Task: estimate the rev-vdW-DF2 result for the band of the Si-O stretch of O bonded to Hf and Si (mixed with the Hf-O stretch of O bonded to Hf and Si; one mode per cell) at the reacting site after the step O-Hf(OMe)3* + H2S → O-Hf(OMe)2(SH)* + MeOH (earlier: Hf(OMe)4 monomer binds at O-H and loses OMe as MeOH) on α-cristobalite SiO2(101) surface with 4.9 single silanol groups per nm² (cell area 1.6 nm²) (remark: the product may have lower forms).
Answer: avg. bond length (stretching bonds) 1.612 angstrom